DFT results

Ag3Cd in P63/mmc / PBEsol (remark: doubtful) / average DOS within approximately ±0.2 eV of the Fermi level 0.245 states/eV per atom
Rh2SrGe2 in #139, (1 0 1) surface plane, 11.8-Å-thick slab / PBE / average DOS within approximately ±0.2 eV of the Fermi level 0.614 states/eV per atom